scalar-relativistic Hartree-Fock gives a two-atom system of uncharged Au and Hg in free space (lowest potential curve found, separated-atom asymptote set to zero) (remark: not checked against measurements) an interaction energy (0.45 Å apart) of 8240.4 eV, an interaction energy (0.5 Å apart) of 5720.2 eV, an interaction energy (0.6 Å apart) of 2992.5 eV, an interaction energy (0.7 Å apart) of 1686.8 eV, an interaction energy (0.8 Å apart) of 993.0 eV and an interaction energy (0.9 Å apart) of 605.7 eV. r2SCAN ΔSCF on r2SCAN+rVV10 geometries predicts that a C atom (bonded to 3 H and Si; one of 2 alike) of intact adsorbed SiMe2(NMe2)2 on bare Cu(111) (coverage 1.14 per nm²) (remark: not checked against measurements) has an initial-state part of the C 1s shift (relative to C bonded to 3 H and Si in gaseous SiMe2(NMe2)2, after adding the adsorbate-free surface's work function) of 1.90 eV. RPBE gives v_Rh-mediated In_Rh diffusion in face-centered cubic Rh (path: the lowest for long-range travel) (remark: the same calculation in PBEsol missed its lab check) a lowest principal value of the saddle's elastic dipole less the ground state's orientation average (positive if it expands the crystal) of -1.6 eV, a middle principal value of the saddle's elastic dipole less the ground state's orientation average (positive if it expands the crystal) of 2.6 eV and a highest principal value of the saddle's elastic dipole less the ground state's orientation average (positive if it expands the crystal) of 12.9 eV. LAK on r2SCAN geometries gives a Zn atom (bonded to 4 O; 2.10 Å from the defect) at an O vacancy (charge +2; the missing O was bonded to 1 In, 1 Ga and 2 Zn; nearest metals Zn at 2.1 Å, Zn at 2.1 Å, In at 2.4 Å, Ga at 2.6 Å and In at 3.0 Å) in amorphous indium gallium zinc oxide with an atomic ratio of In:Ga:Zn = 2:1:3 (remark: such values missed their lab check; a learned potential made the glass) a quadrupole coupling C_Q of ⁶⁷Zn of 21.5 MHz. rev-vdW-DF2 predicts that Ru(0001) with adsorbed SiHF3 has a longest F-Si bond length within the adsorbate of 1.59 Å and a Si-H bond length within the adsorbate of 1.47 Å. PBEsol on r2SCAN geometries gives one extra Mg atom in porous carbon-doped silicon oxide (SiCOH) with two methyl groups for each three Si (in charge state +2, mean value across supercells) (remark: not checked against measurements; the glass is a bond-switching model) a barrier to migrate 10 Å from its lowest site of 1.89 eV. PBEsol + a wind-force scattering model predicts that the jump of one matrix silicon atom into an adjacent vacant silicon site in ZrSi2 [#63] (Si(4c) → Si(4c) jump between equivalent sites, d = 2.6 Å, fractional displacement (-0.5, 0, -0.5), site with nearest neighbor Si at 2.60 Å) (remark: the same calculation in r2SCAN missed its lab check; the scattering model may not suit this case; its sign is often wrong in transition metals) has an electron-wind coefficient K, the wind's effective charge times the resistivity (negative if pushed along the electron flow) (current along the jump) of -198 μΩ cm. PBEsol on HSE06 geometries gives the complex formed by O on the C site and a Si vacancy defect in 3C-SiC [#216] (3C polytype, charge +1, spin 3/2, about C3v symmetry, nucleus: Si with 4 C at 1.88 to 1.89 Å, 4.6 Å from the atom with the most spin, mean of 3 alike) (remark: a state with opposed spins is lower; not HSE06's ground state) a net spin on the atom (in its Voronoi cell) of 0.008 electrons.